Simulation summary

Cd2HfSnO6 [R3], +1.5% biaxial strain in the (0001) plane by PBEsol → V/N 13 Å3/atom